Within r2SCAN+rVV10, tetragonal Sr3P2 (I-42d) is found to have a net moment of 0.0 μB per atom.

Within a fit to the RPA's screening (on r2SCAN's bands), tetragonal CsGaTe2 (I4/mcm) is found to have an inverse range of the screening of 1.14 Å⁻¹.

Within r2SCAN+U, orthorhombic BaNiO2 (Cmcm) is found to have a shear modulus of 31 GPa and a Young's modulus of 83 GPa.

ReB3 (P-6m2) was studied in r2SCAN, with independent particles, where its film's extinction coefficient k at 193 nm equals 1.67 and its film's refractive index n at 193 nm equals 2.26.

rhombohedral Sn6Ge7Te10S3 (R3) (temperature: 300, bands: hse06, carriers: holes, doping: 19) was studied in perturbation theory (r2SCAN), where its electronic permittivity, as AMSET was given it equals 29.5.

tetragonal Cu2GaAlSe4 (I-4) was studied in DFT-r2SCAN, where its net moment equals 0.0 μB per atom.

cubic Ta4V2C (Fd-3m) was studied in DFT-r2SCAN, where its bulk modulus equals 219 GPa.

The (11-2) surface of ZnBe3Te4 (C2) was studied in DFT-r2SCAN, where its surface energy equals 0.4 J/m².